With DFT-HSE06, we obtain for Sb substituting for S in a sheet of GeS (6.25% Sb) (remark: doubtful: the k-mesh, or the interpolation on it, may be too coarse) an ionization energy of 5.1 eV.

In the lab, Bi2O2Se (I4/mmm) shows an ionisation energy of 5.1 eV (n-type, valence band level). Calculations on the Bi2O2Se(101) surface (I4/mmm, #139) (7.4 Å film) with HSE06@PBE yield an ionization energy of 5.3 eV.

Calculations on the (0001) surface of ilmenite-type MgSnO3 (R-3) (9.4 Å film) with revPBE+D3(BJ) yield an ionization energy of 6.3 eV.

With optB88-vdW, we obtain for the orthorhombic MgSiN2(010) surface (6.5 Å film) an ionization energy of 5.5 eV.

Calculations on a sheet of GeBiSbTe4 (R3m) (1 layer) with HSE06@PBE (remark: doubtful) yield an ionization energy of 5.2 eV.

With HSE06@PBE, we obtain for a 2D slab of alpha-MgCl2 (R-3m, #166) (1 layer) an ionization energy of 9.2 eV.

Calculations on the (11-20) surface of GaAlAsSb (P3m1) (8.4 Å film) with DFT-PBEsol yield an ionization energy of 5.1 eV.

Calculations on a sheet of BiSbS3 (C2/m) (2 layers) with PBE+D3(BJ) yield an ionization energy of 5.8 eV.

Calculations on a 2D slab of MoS2 with DFT-PBE yield an ionization energy of 5.9 eV.

In the lab, SiC (cubic, F-43m) shows an ionisation energy of 7 eV (photoemission threshold). With r2SCAN+rVV10, we obtain for the SiC(100) surface (Pmma, #51) (9.0 Å film) an ionization energy of 4.5 eV.

With DFT (LDA), we obtain for a 2D slab of GeTiO3 (R-3, #148) (1 layer) an ionization energy of 5.9 eV.

With RPBE, we obtain for the (11-20) surface of MgZn3S4 (P3m1) (3.8 Å film) an ionization energy of 6.4 eV.

Calculations on the Al2AsSb(11-20) surface (R3m, #160) (10.6 Å film) with DFT-PBE yield an ionization energy of 5.0 eV.

Measurements on GaSe (phase not stated) find an ionisation energy of 5.4 eV. With PBE+D4, we obtain for a 2D slab of 4H-GaSe (1 layer) an ionization energy of 5.9 eV.

With DFT-HSE06, we obtain for the InGaAlSb3(11-20) surface (P3m1, #156) (6.7 Å film) an ionization energy of 5.1 eV.

With DFT-r2SCAN, we obtain for the LaTaO4(010) surface (P2/c, #13) (5.7 Å film) an ionization energy of 7.1 eV.

Calculations on the (11-20) surface of SnSi3 (R3m) (4.0 Å film, hydrogen-capped) with WC yield an ionization energy of 5.0 eV.

In experiments on AlSb (phase not stated), the ionisation energy is 5.22 eV (photothreshold). With WC, we obtain for the wurtzite AlSb(11-20) surface (10.9 Å film) an ionization energy of 4.9 eV.

With DFT-PBE, we obtain for the MgHgZnTe3(11-20) surface (P3m1, #156) (9.0 Å film) an ionization energy of 5.3 eV.

With HSEsol, we obtain for the (110) surface of zinc-blende SiGe (F-43m) (6.0 Å film, hydrogen-capped) an ionization energy of 5.2 eV.

Calculations on a 2D slab of Sb3GaSeS3Te2 (Cm, #8) (2 layers) with rev-vdW-DF2 (remark: doubtful) yield an ionization energy of 5.8 eV.

With r2SCAN+D4+SOC, we obtain for a 2D slab of matlockite-type SrFI (2 layers) an ionization energy of 6.7 eV.

Experiment gives In2O3 (Ia-3) an ionisation energy of 8.15 eV. With r2SCAN+D3(BJ), we obtain for the In2O3(100) surface (C2/m, #12) (19.3 Å film) an ionization energy of 6.8 eV.

Calculations on a sheet of Ge2NBr (Pmn21) (2 layers) with r2SCAN+rVV10 yield an ionization energy of 5.4 eV.

Experimentally, CdF2 (Fm-3m) has an ionisation energy of 11.7 eV (photoemission threshold, UPS). Calculations on the cubic CdF2(110) surface (9.7 Å film) with DFT-PBE yield an ionization energy of 7.3 eV.

Calculations on a 2D slab of Sb4Se3Te3 (Cm, #8) (2 layers) with DFT (LDA) (remark: doubtful) yield an ionization energy of 5.3 eV.

With HSE06@PBE, we obtain for the wurtzite MgTe(10-10) surface (P6_3mc, #186) (11.9 Å film) an ionization energy of 6.3 eV.

Calculations on a sheet of SnGeS2Se2 (Pm) (2 layers) with revPBE+D3(BJ) (remark: doubtful) yield an ionization energy of 5.6 eV.

With RPBE, we obtain for the CuPt-ordered InGaAs2(11-20) surface (R3m, #160) (8.3 Å film) an ionization energy of 4.8 eV.

With DFT-PBE, we obtain for a sheet of CuAlI4 (C2/m) (1 layer) an ionization energy of 4.2 eV.

With r2SCAN+rVV10, we obtain for a sheet of Mo2S3Se (P21/m) (2 layers) an ionization energy of 5.9 eV.

Calculations on the PbMgSeTe(11-20) surface (R3m, #160) (8.5 Å film) with DFT-PBE yield an ionization energy of 5.1 eV.